With TM, we obtain for YIrP2 [I-4m2] a density of states within about 0.2 eV of the Fermi level of 0.436 states/eV per atom and a mean Fermi velocity of 4.703 10⁵ m/s.

Calculations on tetragonal LaAuZn3 [I4mm, tetragonal] (on the lattice of SrAuZn3) with r²SCAN+SOC yield a density of states within about 0.2 eV of the Fermi level of 0.682 states/eV per atom.

With SCAN+rVV10, we obtain for rhombohedral Ir4Cu3 [R3, rhombohedral] (at 10 GPa) a density of states within about 0.2 eV of the Fermi level of 0.858 states/eV per atom.

With rSCAN, we obtain for SrCaBr2 [R-3m] a density of states within about 0.2 eV of the Fermi level of 0.562 states/eV per atom and a mean Fermi velocity of 3.186 10⁵ m/s.

Calculations on tetragonal Ti2LiSb3 [P-4m2, tetragonal] with DFT-PBEsol yield a density of states within about 0.2 eV of the Fermi level of 0.733 states/eV per atom, a shear modulus (Hill average) of 45.96 GPa, a Young's modulus (Hill average) of 117.0 GPa, an elastic constant C11 of 128.2 GPa, an elastic constant C12 of 75.51 GPa and an elastic constant C13 of 52.14 GPa.

With PBEsol+SOC, we obtain for orthorhombic ZrTiSi [Fmmm, orthorhombic] a density of states within about 0.2 eV of the Fermi level of 0.685 states/eV per atom.

Calculations on Ti3C [R-3c] (on the lattice of Ti3O) with vdW-DF2 yield a density of states within about 0.2 eV of the Fermi level of 0.927 states/eV per atom.

With WC, we obtain for CaZrP2 [R-3m] a density of states within about 0.2 eV of the Fermi level of 0.158 states/eV per atom and a mean Fermi velocity of 5.679 10⁵ m/s.